Formula  Theory  Remark  Result
HfRu on β-Ga2O3(001)  r²SCAN with HSE06 band edges  this method failed its lab check  φBn -0.05 eV; φBp 4.24 eV
Fm-3m terbium monotelluride (100)/P42/mnm tin dioxide (100) junction  r²SCAN+rVV10  this method failed a lab check: work of separation  work of separation per unit area 2.69 J/m2
Si0.34375Ge0.53125Sn0.125/germanium grown on Ge(001)  HSE06 with spin–orbit coupling  -  conduction band offset ΔEc (positive if lower in Si0.34375Ge0.53125Sn0.125) 0.000 eV; valence band offset ΔEv (positive if lower in Ge) -0.101 eV; computed band gap Eg of Si0.34375Ge0.53125Sn0.125 0.817 eV; computed band gap Eg of Ge 0.716 eV
P6/mmm YSi2(10-11) on C2/c Nb2O5(100)  r²SCAN+rVV10  -  minimum distance across the interface d_min 1.70 Å; interface dipole (ID) -0.89 eV
I-42d silver gallium selenide (110) with an I-42d silver indium sulfide (110) overlayer, lattice match 3  r²SCAN+rVV10  this method missed its lab check  valence band offset ΔEv (positive if lower in AgGaSe2) -0.36 eV; conduction band offset ΔEc (positive if lower in AgGaSe2) -0.39 eV
silicon(111)–titanium trialuminide interface  DFT-r2SCAN  -  interfacial energy 1.06 J/m2
P4/nmm BaHfN2(001)/I4/m barium calcium tungstate (001) junction  r²SCAN+rVV10  -  work of separation per unit area 2.54 J/m2; minimum distance across the interface d_min 2.04 Å; interface dipole (ID) -1.89 eV
P63mc molybdenum mononitride (10-11)/Im-3m tungsten(110) junction  r²SCAN+rVV10  -  work of separation per unit area 5.19 J/m2; minimum distance across the interface d_min 2.01 Å; contact potential -1.04 eV